At the HSE06 hybrid DFT level, VTi2GeSi5 (space group No. 5) shows a calculated VBM–CBM gap of 0.00 eV.
At the r²SCAN+D3(BJ) level, ordered Mg0.5Cd0.25Hg0.25S0.5Se0.5 (space group No. 25) shows a calculated VBM–CBM gap of 1.60 eV.
At the HISS level, ScGd3O (space group No. 221) (biaxial ε∥ = +2.4%, (001) plane) (remark: not the ground state) shows a calculated VBM–CBM gap of 0.00 eV.
According to HISS, MgSbSe2I (space group C2/m) (+1.6% uniaxial strain along [100], other dimensions held) has a calculated VBM–CBM gap of 2.19 eV.
At the OFR2 level, AlCuSiSe4 (space group No. 82) shows a calculated VBM–CBM gap of 2.09 eV.
At the HSE12s+SOC level, SnPbGe2Te6 (space group P312) shows a calculated VBM–CBM gap of 0.00 eV.
At the GW (G₀W₀@HSE06) level, ordered In0.5Al1.5O3 (space group No. 8) shows a calculated VBM–CBM gap of 6.36 eV.
At the HSE06 hybrid DFT level, PbBeN2 (space group No. 122) shows a calculated VBM–CBM gap of 1.19 eV.